Computed values

low-density amorphous InGaZnO4 (5.24 g/cm³), O atom (of those within 4 Å) whose 1s level changes most at an O vacancy (charge +2) | LAK ΔSCF on r2SCAN geometries (remark: not checked against measurements; a learned potential made the glass; without the cell's charged background, about 0.2 eV higher per unit of positive charge; some sites aren't minima in HSE06; most sites include a lasting rearrangement of the glass) | core-level O 1s binding-energy shift (relative to its element's mean in the defect-free film, mean over the 3 sites where it's bonded to 2 In and 2 Zn): 0.02 eV | core-level O 1s binding-energy shift (relative to its element's mean in the defect-free film, mean over the 5 sites where it's bonded to 1 In, 1 Ga and 1 Zn): 0.64 eV